Within r2SCAN+rVV10 with HSE06 band edges, Pnnm PtGe2(010) on Cmc21 Si2N2O(100) (remark: this method failed a lab check: a barrier's change between two metals on one substrate) is found to have an electron barrier of 3.65 eV and a hole barrier of 3.00 eV. cubic PoO2(111) contacted by hexagonal Cd(0001) was studied in r2SCAN+rVV10 with HSE06 band edges (remark: this method failed a lab check: a barrier's change between two metals on one substrate), where its hole barrier equals 2.68 eV. P21/m HfTe3(001) on C2/m As2Te3(201) was studied in r2SCAN+rVV10 (remark: this method failed a lab check: work of separation), where its work of separation equals 0.240 J/m². The (10-14) facet of La2ZnNiO6 (space group R-3) (spin-unpolarized) was studied in r2SCAN+U, where its surface energy equals 1.28 J/m². Within r2SCAN+rVV10 with HSE06 band edges, trigonal ZrSe2(0001) on trigonal CaMg2Bi2(0001) is found to have a valence offset (film less substrate) of -0.804 eV and a conduction offset (film less substrate) of -0.529 eV. monolayer PbFI stacked on monolayer InSe was studied in r2SCAN+rVV10 with HSE06 band edges, where its electron barrier from the lower sheet into the upper equals -0.0802 eV. R3m MoS2(0001) on P31c Si3N4(10-10) was studied in r2SCAN+rVV10, where its work of separation equals 0.662 J/m², its shortest distance across equals 2.31 Å and its interface dipole equals -0.930 eV. high-temperature hexagonal BaAl2O4(0001) contacted by trigonal Sb2Te(0001) was studied in r2SCAN+rVV10 with HSE06 band edges (remark: this method failed a lab check: a barrier's change between two metals on one substrate), where its electron barrier equals 3.22 eV and its hole barrier equals 2.42 eV. trigonal Ta2C(10-10) deposited on rhombohedral Ga2O3(10-11) was studied in r2SCAN+rVV10 (remark: this method failed a lab check: work of separation), where its work of separation equals 3.59 J/m². cubic GaP(100) deposited on tetragonal Sr2TiO4(001) was studied in r2SCAN+rVV10, where its work of separation equals 1.23 J/m², its shortest distance across equals 1.90 Å and its interface dipole equals 2.98 eV. Within DFT (r2SCAN), LuNiSn (space group Pnma) is found to have a density of 10.16 g/cm³, an energy above competing phases of -47 meV/atom, a cohesive energy of 4.74 eV/atom and a states at Fermi level of 0.45 per eV per atom. Within r2SCAN+rVV10, F-43m ScPtSb(110) on F-43m GaP(110) is found to have a work of separation of 1.30 J/m², a shortest distance across of 2.42 Å and an interface dipole of -0.533 eV. The (211) facet of Nd2ScSi2 (space group P4/mbm) was studied in DFT (r2SCAN), where its surface energy equals 1.26 J/m². Within r2SCAN with HSE06 band edges, Zr5Si3 in contact with AlSb(001) (remark: this method failed a lab check: a barrier's change between two contacts on one III–V crystal; this method failed a lab check: a barrier's change between two nitrides or other such compounds on Si or Ge) is found to have an electron barrier of 1.10 eV and a hole barrier of 0.473 eV. hexagonal Ta5N6(0001) deposited on cubic AlSb(111)B was studied in r2SCAN+rVV10, where its shortest distance across equals 1.89 Å and its interface dipole equals 0.342 eV. P63/mmc TaS2(0001) on Fm-3m CrN(100) was studied in r2SCAN+rVV10 (remark: this method failed a lab check: work of separation), where its work of separation equals 1.49 J/m². P63/mmc Mo2GaC(0001) on Cmc21 Si2N2O(110) was studied in r2SCAN+rVV10, where its shortest distance across equals 2.10 Å and its interface dipole equals -0.0700 eV. Within r2SCAN+rVV10, α-Al(100) deposited on orthorhombic Te2SO7(010) (remark: this method failed a lab check: work of separation) is found to have a work of separation of 0.430 J/m². triclinic Mg2V2O7(010) deposited on orthorhombic GeAsSe(001) was studied in r2SCAN+rVV10, where its work of separation equals 0.218 J/m², its shortest distance across equals 3.05 Å and its interface dipole equals 0.0455 eV. Within r2SCAN+rVV10, P41212 TeO2(101) on P4/nmm LaOBr(001) is found to have a work of separation of 0.245 J/m², a shortest distance across of 3.23 Å and an interface dipole of -0.0739 eV. amorphous Ga0.8Sr0.2O1.4/GaN was studied in r2SCAN with hybrid band edges (remark: a learned potential made the glass), where its hole barrier equals 1.28 eV. the SrxCa1−xSnO3 (x = 0.5)/KTaO3 heterojunction on SrTiO3(001) was studied in a dielectric-dependent hybrid with spin–orbit coupling, where its hole barrier from the first layer into the second equals -0.386 eV, its calculated first layer's gap equals 5.00 eV and its calculated second layer's gap equals 3.85 eV. Within r2SCAN+rVV10, the Td-WTe2/1L MoTe2 junction is found to have a unrelaxed work of separation of 0.298 J/m², a spacing of 3.49 Å, a work function of the contact of 4.70 eV and a change of vacuum level on adding the sheet of 0.0194 eV. Within r2SCAN+rVV10, cubic CoSi2(111) deposited on cubic Co2MnSi(111) is found to have a work of separation of 6.08 J/m², a shortest distance across of 2.31 Å and a contact potential of 1.18 eV. Within r2SCAN+rVV10, hexagonal Sr(0001) deposited on cubic Ar(111) is found to have a shortest distance across of 4.39 Å and an interface dipole of 0.481 eV. Within r2SCAN+rVV10, the Cu(111)/1L ZrSe3 junction (remark: the sheet didn't stay whole) is found to have a unrelaxed work of separation of 1.49 J/m², a spacing of 2.33 Å, a work function of the contact of 4.96 eV and a change of vacuum level on adding the sheet of -0.00984 eV. Within HSE06 with spin–orbit coupling, the ZnxCd1−xSe (x = 0.1875)/Zn0.3125Cd0.25Mg0.4375Se heterojunction on InP(001) is found to have an electron barrier from the first layer into the second of 0.625 eV, a hole barrier from the first layer into the second of 0.396 eV, a calculated first layer's gap of 1.46 eV and a calculated second layer's gap of 2.48 eV. The (103) facet of SrMg5Sn2 (space group Immm) was studied in DFT (r2SCAN), where its surface energy equals 0.61 J/m². cubic GaP(100) contacted by tetragonal TiAl(001), fit 2 was studied in r2SCAN+rVV10 with HSE06 band edges (remark: this method failed a lab check: a barrier's change between two metals on one substrate), where its electron barrier equals 1.67 eV and its hole barrier equals 0.538 eV. Ba3Sn2P4 (space group P21/c) was studied in derived from HSE06 and from an estimate of the branch point (r2SCAN+rVV10), where its shifted height of the branch point above the conduction-band bottom equals -0.68 eV. Within DFT (r2SCAN), ZrSi on BAs(001) is found to have an interface energy of 0.668 J/m². Within r2SCAN+rVV10, α-Tl(10-10) deposited on low-pressure Mg3BN3(10-10) is found to have a shortest distance across of 2.35 Å and an interface dipole of 0.785 eV.